Task: estimate the r2SCAN meta-GGA result for Fe4Rh3 (I4/mmm).
Answer: absorption of a small sphere in water (400 to 700 nm) 12 μm²/μm³ and absorption of a small sphere in water (700 to 1350 nm) 3.9 μm²/μm³

Task: estimate the r2SCAN meta-GGA result for Y4RuZn3 (P4/mmm).
Answer: absorption of a small sphere in water (400 to 700 nm) 17 μm²/μm³ and absorption of a small sphere in water (700 to 1350 nm) 7.3 μm²/μm³

Q: What does r2SCAN meta-GGA give for NiAs-type NiPo?
A: The absorption of a small sphere in water (400 to 700 nm) is 21 μm²/μm³ and the absorption of a small sphere in water (700 to 1350 nm) is 4.1 μm²/μm³.

Q: What does r2SCAN meta-GGA give for Ti3GaO (Cmcm)?
A: The absorption of a small sphere in water (400 to 700 nm) is 15 μm²/μm³ and the absorption of a small sphere in water (700 to 1350 nm) is 5.7 μm²/μm³.

Q: What does r2SCAN meta-GGA give for YMgAu4 (C2/m)?
A: The absorption of a small sphere in water (400 to 700 nm) is 24 μm²/μm³ and the absorption of a small sphere in water (700 to 1350 nm) is 6.3 μm²/μm³.

Q: What does r2SCAN+rVV10 give for Na6TlSb4 (C2/c)?
A: The absorption of a small sphere in water (400 to 700 nm) is 18 μm²/μm³ and the absorption of a small sphere in water (700 to 1350 nm) is 5.9 μm²/μm³.

Q: What does r2SCAN meta-GGA give for SrPd3B (Pm-3m)?
A: The absorption of a small sphere in water (400 to 700 nm) is 24 μm²/μm³ and the absorption of a small sphere in water (700 to 1350 nm) is 8.3 μm²/μm³.

Task: estimate the r2SCAN meta-GGA result for Ba2PtIrN2 (Pmmm).
Answer: absorption of a small sphere in water (400 to 700 nm) 28 μm²/μm³ and absorption of a small sphere in water (700 to 1350 nm) 7.1 μm²/μm³

Task: estimate the r2SCAN meta-GGA result for Ni2PdTe2 (C2/c).
Answer: absorption of a small sphere in water (400 to 700 nm) 22 μm²/μm³ and absorption of a small sphere in water (700 to 1350 nm) 5.1 μm²/μm³

Task: estimate the r2SCAN meta-GGA result for Sc2RhAu (P4/mmm).
Answer: absorption of a small sphere in water (400 to 700 nm) 25 μm²/μm³ and absorption of a small sphere in water (700 to 1350 nm) 7.0 μm²/μm³

Q: What does r2SCAN meta-GGA give for MgZrP (P4/nmm)?
A: The absorption of a small sphere in water (400 to 700 nm) is 7.7 μm²/μm³ and the absorption of a small sphere in water (700 to 1350 nm) is 5.2 μm²/μm³.

Q: What does r2SCAN meta-GGA give for ZrCuZn5 (P4/mmm)?
A: The absorption of a small sphere in water (400 to 700 nm) is 16 μm²/μm³ and the absorption of a small sphere in water (700 to 1350 nm) is 8.3 μm²/μm³.

Q: What does r2SCAN meta-GGA give for Hf5Al2C3 (R-3m)?
A: The absorption of a small sphere in water (400 to 700 nm) is 15 μm²/μm³ and the absorption of a small sphere in water (700 to 1350 nm) is 6.6 μm²/μm³.

Task: estimate the r2SCAN+rVV10 result for LaAu2Bi (P63/mmc).
Answer: absorption of a small sphere in water (400 to 700 nm) 14 μm²/μm³ and absorption of a small sphere in water (700 to 1350 nm) 5.7 μm²/μm³

Q: What does r2SCAN meta-GGA give for YbPd (Pm-3m)?
A: The absorption of a small sphere in water (400 to 700 nm) is 32 μm²/μm³ and the absorption of a small sphere in water (700 to 1350 nm) is 4.3 μm²/μm³.

Task: estimate the r2SCAN meta-GGA result for NbNi2P2 (P-3m1).
Answer: absorption of a small sphere in water (400 to 700 nm) 13 μm²/μm³ and absorption of a small sphere in water (700 to 1350 nm) 4.8 μm²/μm³

Task: estimate the r2SCAN meta-GGA result for SrLaPt4 (F-43m).
Answer: absorption of a small sphere in water (400 to 700 nm) 16 μm²/μm³ and absorption of a small sphere in water (700 to 1350 nm) 4.5 μm²/μm³

Task: estimate the r2SCAN meta-GGA result for Sc2Ti3TaN6 (C2/m).
Answer: absorption of a small sphere in water (400 to 700 nm) 45 μm²/μm³ and absorption of a small sphere in water (700 to 1350 nm) 2.5 μm²/μm³

Q: What does r2SCAN meta-GGA give for Sc3ZrAg2 (P4/mmm)?
A: The absorption of a small sphere in water (400 to 700 nm) is 23 μm²/μm³ and the absorption of a small sphere in water (700 to 1350 nm) is 6.2 μm²/μm³.

Task: estimate the r2SCAN meta-GGA result for Ba2CaAg2 (P4/mbm).
Answer: absorption of a small sphere in water (400 to 700 nm) 39 μm²/μm³ and absorption of a small sphere in water (700 to 1350 nm) 6.8 μm²/μm³

Task: estimate the r2SCAN meta-GGA result for NbPd9Cu2 (P4/mmm).
Answer: absorption of a small sphere in water (400 to 700 nm) 13 μm²/μm³ and absorption of a small sphere in water (700 to 1350 nm) 3.5 μm²/μm³

Q: What does r2SCAN meta-GGA give for Mg4Pd5Sb4 (R3m)?
A: The absorption of a small sphere in water (400 to 700 nm) is 19 μm²/μm³ and the absorption of a small sphere in water (700 to 1350 nm) is 11 μm²/μm³.

Task: estimate the r2SCAN meta-GGA result for PdSbF6 (Fm-3m).
Answer: absorption of a small sphere in water (400 to 700 nm) 8.4 μm²/μm³ and absorption of a small sphere in water (700 to 1350 nm) 32 μm²/μm³

Q: What does r2SCAN meta-GGA give for HfSbS (C2/m)?
A: The absorption of a small sphere in water (400 to 700 nm) is 18 μm²/μm³ and the absorption of a small sphere in water (700 to 1350 nm) is 8.6 μm²/μm³.

Task: estimate the r2SCAN+rVV10 result for Y4AlTe3 (Cmmm).
Answer: absorption of a small sphere in water (400 to 700 nm) 20 μm²/μm³ and absorption of a small sphere in water (700 to 1350 nm) 11 μm²/μm³

Task: estimate the r2SCAN meta-GGA result for CuZnSe2 (P3m1).
Answer: absorption of a small sphere in water (400 to 700 nm) 7.3 μm²/μm³ and absorption of a small sphere in water (700 to 1350 nm) 31 μm²/μm³

Task: estimate the r2SCAN meta-GGA result for La2CoRhN (P4/mmm).
Answer: absorption of a small sphere in water (400 to 700 nm) 18 μm²/μm³ and absorption of a small sphere in water (700 to 1350 nm) 5.0 μm²/μm³

Task: estimate the r2SCAN meta-GGA result for Sr2Pd3AuSb4 (P-4m2).
Answer: absorption of a small sphere in water (400 to 700 nm) 26 μm²/μm³ and absorption of a small sphere in water (700 to 1350 nm) 6.9 μm²/μm³

Task: estimate the r2SCAN meta-GGA result for Pd3Cu2Ga (Cmmm).
Answer: absorption of a small sphere in water (400 to 700 nm) 21 μm²/μm³ and absorption of a small sphere in water (700 to 1350 nm) 5.2 μm²/μm³

Task: estimate the r2SCAN meta-GGA result for LaNiCu (C2/m).
Answer: absorption of a small sphere in water (400 to 700 nm) 16 μm²/μm³ and absorption of a small sphere in water (700 to 1350 nm) 5.3 μm²/μm³

Task: estimate the r2SCAN meta-GGA result for hcp Tc (P63/mmc).
Answer: absorption of a small sphere in water (400 to 700 nm) 7.7 μm²/μm³ and absorption of a small sphere in water (700 to 1350 nm) 3.0 μm²/μm³

Q: What does r2SCAN meta-GGA give for Y3Ru2Tl (P4/mmm)?
A: The absorption of a small sphere in water (400 to 700 nm) is 18 μm²/μm³ and the absorption of a small sphere in water (700 to 1350 nm) is 6.3 μm²/μm³.